According to DFT (LDA), Hf4S5TeSe2 in Cm (remark: doubtful: it includes the strain energy of another functional's geometry) has an E_f of -1.4 eV/atom. At the PBE+U level, YLu3Fe4O12 in Pm, no. 6 shows a net spin moment of 0.0 μB per atom. At the DFT (PBEsol) level, Na3InF6 in Fm-3m, no. 225 (at a pressure of 20 GPa) shows a softest optical mode frequency at q = 0 (negative if unstable) of -205.8 cm-1. According to DFT (PBE), MoCo in P4/mmm, no. 123 has an average volume per atom of 13 Å3/atom.